{"formula": "a free-standing (111) film of 5 cation layers cut from polar orthorhombic (Pca21) Hf0.5Zr0.5O2", "case": "polar axis c, Hf and Zr in alternate planes, 1×2 cell, with 3 × (F⁻ added on the positive face and O replaced by F on the negative face) per 91 Å² cell", "xc": "one-shot HSE06 on r2SCAN+rVV10 orbitals and geometries", "remark": "not checked against measurements; the k-mesh can miss a band edge", "E_vac − E_CBM(bulk) at the positive polar face [eV]": 2.20, "E_ea relative to the bulk conduction-band edge (negatively polarised face) [eV]": 1.61}
{"formula": "substrate-free ZrO2 film 6 cation layers thick, cut parallel to the (100) plane of the antipolar Pbca crystal", "case": "indexed on a 10.1 × 5.3 × 5.1 Å cell, with 2 HF taken up on each face per 27 Å² cell", "xc": "one-shot HSE06 on r2SCAN+rVV10 orbitals and geometries", "remark": "not checked against measurements; sensitive to the arrangement of H; the k-mesh can miss a band edge", "mean electron affinity χ of the two faces, referenced to the bulk conduction band minimum [eV]": 3.21}
{"formula": "free-standing HfO2 slab (parent phase: monoclinic P21/c, orientation: (001), cation layers: 6)", "case": "with 2 × (O replaced by 2 F) on each face per 26 Å² cell", "xc": "HSE06 on r2SCAN+rVV10 geometries", "remark": "not checked against measurements; the k-mesh can miss a band edge", "mean electron affinity χ of the two faces, referenced to the bulk conduction band minimum [eV]": 4.69}